DFT results

| Crystal | Symmetry | System | Method | Mean NN distance [Å] | Separation of the film's two opposite outermost atomic planes [Å] | Minimum interatomic distance [Å] |
|---|---|---|---|---|---|---|
| (010)-oriented orthorhombic intermetallic La₅Ga₂ surface | Ibam | 15.0 Å film | r²SCAN | 3.160 | 14.51 | 3.078 |
| (101)-oriented tetragonal intermetallic YCu₄Zn₂ surface | I4/mmm | 3.9 Å film | r²SCAN | 2.493 | 2.256 | 2.383 |
| (100)-oriented tetragonal intermetallic PdZn₃ surface | I4/mmm | 7.5 Å film | PBEsol | 2.615 | 5.801 | 2.551 |
| (112̄0)-oriented rhombohedral intermetallic SrNiCu₂ surface | R3m | 8.2 Å film | r²SCAN | 2.477 | 6.626 | 2.323 |